Calculated properties

Compound & System & Method & Remark & Result \\
\hline
α-cristobalite SiO$_2$(101) with single silanols (one OH per surface Si) at 4.9 per nm² & reaction O-H* + SiCl4 → O-SiCl3* + HCl (first ligand exchange), periodic surface cell, 1.63 nm² & ωB97M-V//r2SCAN+rVV10 with a CCSD(T) cluster correction & r2SCAN+rVV10 missed its lab check on barriers & activation energy with respect to the adsorbed reactant 0.99 eV; relative energy of the transition state (zero = separated reactants) 0.54 eV; E$_a$,rev (from adsorbed products) 1.53 eV; effective energy barrier including the desorption step (largest climb from any state to any later state) 0.99 eV \\
otherwise clean Si(001)-2×1 & reaction CH2CH(CH3)2* → H* + CH2C(CH3)2(g) (β-hydride elimination; the group's β H atom goes to a surface Si atom that is two bonds from its site) at the two atoms of one dimer (Si-CH2CH(CH3)2 and Si-H), 2.36 nm² cell & rev-vdW-DF2//r2SCAN+rVV10 & not checked against measurements; a state with two lone dangling bonds may have a lower, spin-polarized form & activation energy 1.23 eV; E$_a$,rev (from adsorbed products) 0.42 eV; effective energy barrier including the desorption step (largest climb from any state to any later state) 1.82 eV \\
Si(001) surface with a 2×1 surface unit cell and H termination & reaction H* + H* → H2(g) (recombinative desorption) at the two atoms of one dimer (Ge-H and Ge-H), periodic surface cell, 2.36 nm² & ωB97M-V//r2SCAN+rVV10 & r2SCAN+rVV10 missed its lab check on barriers & activation energy 2.60 eV; E$_a$,rev (from adsorbed products) 1.02 eV \\
amorphous Si3N4 with 4.3 NH2 and 4.3 NH per nm² & reaction N-H* + Ru(tmm)(CO)3 → N-Ru(CO)3(tmm·H)* (Ru(tmm)(CO)3 = tricarbonyl(trimethylenemethane)ruthenium), 1.16 nm² cell & ωB97M-V//r2SCAN+rVV10 & r2SCAN+rVV10 missed its lab check on barriers; its edge-sharing tetrahedra may be unusually reactive; one patch of a glass that a learned potential made; the adsorbed and transition states count from slightly different forms of the surface; the reference surface relaxed to a lower form; the saddle may be that of another motion; the slab has a lower form & energy barrier with respect to the adsorbed state 1.27 eV \\